First-principles data

| Formula | Case | Functional | Remark | Reactive adsorption energy E_ads vs. gas-phase adsorbate (more negative = stronger binding) [eV] |
|---|---|---|---|---|
| Hf(OiPr)4 adsorbed on amorphous SiO2 with 2.1 OSiMe3 and 2.1 OH per nm² | coverage 0.69 per nm², reacted: split into HfSiC12H30O4 (with C3H9OSi from the surface, on O) and C3H7O (on Si), 1 Hf-O bond opened | r²SCAN+rVV10 | not checked against measurements; one small patch, and a learned potential made the glass; counts from the monomer, though the vapour can be largely dimers; the surface is metastable, as it has a lower form; other products may be lower | -1.15 |
| SOCl2 on a Si(100)-(2×1) slab whose dimer atoms each carry one Cl | coverage 0.85 per nm², reacted: split into SCl2 (unbound) and O (on Si), 1 S-O bond opened | HSE06-D3//r²SCAN+rVV10 | not checked against measurements; other products may be lower | -2.66 |